{"formula": "a 2-atom Fe cluster on Si(111), with one CH3 on each top Si atom", "case": "lowest form found, unreacted with the surface", "xc": "r2SCAN+rVV10", "remark": "this method missed its lab check; may include a change of the surface itself; an atom lies within the surface; the lowest form lies wholly beneath the top layer; the flat form isn't level", "binding energy per atom against isolated adatoms (positive if bound) [eV]": 0.10, "energy to detach one atom as an isolated adatom [eV]": 0.21}
{"formula": "Fe", "sg": "Im-3m", "case": "B trapped at a vacancy, ferromagnetic, B next to 14 Fe, including the vacancy's formation, B taken from B2H6 with release of H2", "xc": "PBEsol on rescaled RPBE geometries", "remark": "not checked against measurements", "solution energy (without zero-point energy) [eV]": 0.67, "solution energy (with zero-point energy from RPBE) [eV]": 0.27}
{"formula": "w-Al₀.₆₇Sc₀.₃₃N(0001) capacitor (W(110) electrodes, shorted, V = 0)", "case": "8 cation planes thick, ordered alloy with zigzag chains of the rarer cation, bcc W strained to fit the film, abrupt single-domain model, with 1/3 N removed for each outermost cation at its top interface, polarized away from the top interface, planes counted from the interface that the polarization points away from", "xc": "r2SCAN+rVV10", "remark": "not checked against measurements", "mean cation Bader charge in cation plane 7 [e]": 2.22, "mean cation Bader charge in cation plane 8 [e]": 2.08}
{"formula": "SiO₂(101) (α-cristobalite, 4.9 single silanols/nm²)", "case": "reaction In-O-H* + TiCl4 → In-O-TiCl3* + HCl (next cycle's ligand exchange; following O-H* + InMe3 → O-InMe2* + CH4 and then O-InMe2* + H2O → O-InMe(OH)* + CH4 and then O-InMe(OH)* + H2O → O-In(OH)2* + CH4; the grafted In is bonded to one O and one OH of the surface), simulation box cross-sectional area: 1.63 nm2", "xc": "rev-vdW-DF2//r2SCAN+rVV10", "remark": "not checked against measurements; the starting surface has a lower form", "adsorption energy before reaction (negative if bound) [eV]": -1.32, "reaction energy (from the separated reactants to the separated products, at the best site found) [eV]": -0.43}
{"formula": "a-Si₂N₂O", "case": "reaction Si-N + CH3OH → Si-OCH3 + H-N of one molecule with one Si-N bond, attack at Si bearing 1 O and 3 N, one 1.69 Å bond chosen as representative, leaving N attached to 3 Si with its other bonds 90° and 156° from it", "xc": "r2SCAN+rVV10", "remark": "a learned potential made the glass; other bonds change too; the attacked bond doesn't fully break", "zero-point correction to the reaction energy (from the free gas and the empty glass) [eV]": 0.17}
{"formula": "Hf1 O4 Zr1", "sg": "Pc", "case": "Si–vacancy defect pair (Si_Hf–Vac_O), O position, neighbour shell 2 Hf + 2 Zr averaging 2.19 Å, spin moment 1 μB at q = +1, 0 μB at q = 0, metastable at q = 0", "xc": "DD-r2SCAN", "remark": "one charge is never the lowest (negative U); the host also self-traps holes; such values missed their lab check", "vertical emission energy if radiative (hole capture at charge 0) [eV]": 3.70, "vertical photoionization energy (hole release from charge +1) [eV]": 5.49}
{"formula": "MnCl₂(101̄4) slab", "case": "reaction Mn* + 2 Cl* + 2 NH3(g) → Mn vacancy + Mn(NH2)2(g) + 2 HCl(g) at a top Mn atom (originally bonded to 5 Cl), periodic surface cell, 1.58 nm² in area", "xc": "r2SCAN+rVV10", "remark": "this method missed its lab check on which materials etch", "overall reaction energy per atom removed [eV]": 5.55}
{"formula": "abstraction CrO₂Cl₂(g) + SiH₃(g) → CrO₂Cl(g) + SiH₃Cl(g)", "xc": "ωB97M-V//ωB97X-D3(BJ)", "Eckart tunneling factor at the highest transition state (100 °C)": 1, "Eckart tunneling factor at the highest transition state (200 °C)": 1, "Eckart tunneling factor at the highest transition state (300 °C)": 1, "Eckart tunneling factor at the highest transition state (400 °C)": 1}
{"formula": "amorphous InGaO_x (In/Ga = 1/2)", "case": "In atom (bonded to 6 O; to 5 O without the defect; 2.83 Å from the defect) at an O vacancy holding one H (charge -1; as H on metal; the missing O was bonded to 2 In and 1 Ga; nearest metals In at 1.9 Å, In at 1.9 Å, Ga at 1.9 Å, In at 3.3 Å and Ga at 3.5 Å)", "xc": "LAK on r2SCAN geometries", "remark": "such values missed their lab check, which had only other elements; a learned potential made the glass; metals trap two of the electrons, and in HSE06 such forms are almost never as stable as charge +1", "quadrupole coupling C_Q of ¹¹⁵In [MHz]": 274}
{"formula": "O2 Ru1", "sg": "P4₂/mnm", "case": "F at an interstitial site (Fᵢ), other low-energy F site, coordination shell 1 Ru + 6 O, distance to nearest ideal O position 1.47 Å", "xc": "PBEsol on rescaled r2SCAN geometries", "remark": "not checked against measurements; run without spin, though r2SCAN would give the crystal moments", "relative energy (above r2SCAN's most stable site, which has F next to 3 Ru and 4 O, host O displaced off the lattice sites; without zero-point energy) [eV]": 0.13}
{"formula": "O-deficient site (V_O) with added S close to the a-HfO₂/a-In₂O₃ interface", "case": "z = 5.4 Å into amorphous HfO₂, with z = 0 at interface 1", "xc": "DFT-HSE06", "remark": "one site in one model; the defect moves or rebonds away from this site; its depth differs with its charge", "net spin moment (charge state +6) [μB]": 0.00, "length of the S atom's shortest bond, to O (charge state +6) [Å]": 1.494, "intrinsic atomic orbital (IAO) charge of the S atom (charge state +6) [e]": 1.75}
{"formula": "rhombohedral LaAlO₃", "case": "F–vacancy defect pair (F_O–Vac_La), lowest-energy configuration for each charge state", "xc": "HSEsol", "remark": "rough, as the host's stress is far from linear; not checked against measurements", "relaxation volume (charge -1, Fermi level at the valence band top) [Å³]": -0.3, "relaxation volume (charge -1, Fermi level at the conduction band bottom) [Å³]": 1.4}
{"formula": "gas-phase dissociation SeMe(NiPr2) → SeMe + NiPr2", "xc": "r2SCAN-D4//ωB97X-D3(BJ)", "remark": "not checked against measurements", "bond dissociation energy at 0 K [eV]": 1.73}
{"formula": "step Ir(acac)3* → Ir(acac)2* + acac* on the (111) face of iridium precovered by 3.7 CO adsorbates per nm²", "case": "1.61 nm² cell, acac: acetylacetonate", "xc": "rev-vdW-DF2", "remark": "this method missed its lab check on clean surfaces' barriers; any barrier to entering the layer is left out; DFT didn't follow the whole path", "energy of the transition state relative to the gas-phase reactant [eV]": -0.34}
{"formula": "V on W's site in amorphous W36Si14N50", "case": "mean over sites", "xc": "PBEsol on r2SCAN geometries", "remark": "not checked against measurements; a learned potential made the glass; some hops don't start from their lowest state; some hops differ from the host atom's; sites were chosen for an easy hop of the host's atom", "activation energy of the vacancy hop relative to W's own (barrier difference less binding) [eV]": -0.13}
{"formula": "Al1 Rh1", "sg": "Pm3̄m", "case": "Mg atom occupying a Rh lattice site (Mg_Rh)", "xc": "DFT-r2SCAN", "remark": "not checked against measurements", "solution energy (against bulk Mg and bulk Rh) [eV]": 2.90}
{"formula": "clean aluminum (111) surface", "case": "ordered monolayer of the thiol C6HF5S (R-SH → RS* + ½ H2, R = pentafluorophenyl), surface density 2.9 molecules per nm², 1 in each cell", "xc": "r2SCAN+rVV10 on rev-vdW-DF2 geometries", "remark": "this kind of calculation missed its lab check; such changes were mostly too negative; a thicker slab binds a little more weakly", "change in work function on coating [eV]": 0.54}
{"formula": "C1 Nb1", "sg": "Fm3̄m", "case": "Sn atom occupying a C lattice site (Sn_C)", "xc": "PBEsol on r2SCAN geometries", "remark": "not checked against measurements; the ideal crystal is unstable in this method", "solution energy (against bulk Sn and diamond) [eV]": 7.04}
{"formula": "IrSi", "sg": "Pnma", "case": "V migration by the vacancy mechanism, on Ir's site, paired with a vacancy of Ir, axes b < a < c", "xc": "DFT-r2SCAN", "Bader charge of V (at the transition state) [e]": 1.09, "magnetic moment of V (at the transition state) [μB]": 1.20, "relaxation volume (at the transition state) [Å³]": 1.3, "shortest V-Si distance (at the transition state) [Å]": 2.46, "shortest V-Ir distance (at the transition state) [Å]": 2.79}
{"formula": "IrAl (CsCl prototype), Σ3 (111)[11̄0] symmetric tilt GB, F interstitial", "case": "areal solute density 1/0.62 nm⁻²", "xc": "DFT-r2SCAN", "remark": "not checked against measurements", "segregation energy from an interstitial site in bulk IrAl (negative if bound) (most stable site) [eV]": -3.79}
{"formula": "reaction Rh(C2H4)2(acac)* → Rh(C2H4)(acac)* + C2H4* on Rh(111) precovered with 7.6 CO per nm²", "case": "1.57 nm² cell, acac: acetylacetonate", "xc": "r2SCAN+rVV10//rev-vdW-DF2", "remark": "the same calculation in rev-vdW-DF2 missed its lab check on clean surfaces' barriers; the barrier may be far too high, as the path may not begin at the reactant's lowest pose; a lower path may have been missed; no saddle was found on the path; the slab's lower magnetic state isn't used", "energy of the proposed path's top above the adsorbed reactant [eV]": 0.88}
{"formula": "amorphous InZnO_x (In/Zn = 1/3)", "case": "O atom (bonded to 1 In and 2 Zn; to 2 In and 2 Zn without the defect; 2.80 Å from the defect) at an O vacancy holding one H (charge -1; as H on metal; the missing O was bonded to 3 In and 1 Zn; nearest metals Zn at 1.8 Å, In at 1.9 Å, Zn at 2.0 Å, In at 2.8 Å and In at 3.7 Å)", "xc": "HSE06 on r2SCAN geometries", "remark": "such values missed their lab check; a learned potential made the glass; it may ionize in a larger cell; metals trap two of the electrons, and in HSE06 such forms are almost never as stable as charge +1; includes a lasting rearrangement of the glass", "quadrupole coupling C_Q of ¹⁷O [MHz]": 4.12}
{"formula": "SiH₃Cl on the Si-terminated (112) surface of tetragonal MoSi₂ bearing 9.7 CO species per nm²", "case": "slab area 1.24 × 10⁻¹⁴ cm² per cell", "xc": "rev-vdW-DF2", "remark": "the surface itself rearranges; the layer rearranges into a lower form than its reference; an adsorbed state may be short-lived; the layer has a lower arrangement that the search missed; may include a further rebuilding of the surface", "net Bader charge on the adsorbate [e]": 0.05, "work function change on adsorption [eV]": -0.57, "highest harmonic wavenumber of the adsorbate [cm-1]": 2226}
{"formula": "equilibrium [Y(C₂HO₄)(H₂O)₆]²⁺ + H₂O ⇌ [Y(C₂O₄)(H₂O)₇]⁺ + H⁺ in aqueous solution", "case": "ligand, in any protonation state: oxalate", "xc": "r2SCAN-D4/SMD//B3LYP-D4 with 12 explicit outer waters", "remark": "the same calculation in ωB97M-V/SMD missed its lab check; the method's mean absolute error on like measurements is 2.6 log units", "pKa at 25 °C": -3.5}